First-principles data

* complex formation equilibrium H4SiO4 + [Zr(OH)2(H2O)6]²⁺ ⇌ [Zr(H3SiO4)(OH)(H2O)6]²⁺ + H2O in aqueous medium, ligand, in any protonation state: silicate: ωB97M-V/SMD//B3LYP-D4 with no outer waters (remark: not checked against measurements, and ωB97M-V/SMD's mean absolute error on binding constants is 8.1 log units) log10 of the equilibrium constant at 25 °C 2.1, standard Gibbs energy of reaction at 25 °C -11.9 kJ/mol
* B-doped wurtzite AlN with B on 8.33% of cation sites, zero external stress, random alloy modelled by one Al44B4N48 SQS, no domain walls: DFT-LDA (remark: not checked against measurements) elastic constant C11 414 GPa, elastic constant C12 148 GPa, elastic constant C13 118 GPa, elastic constant C33 385 GPa, elastic constant C44 122 GPa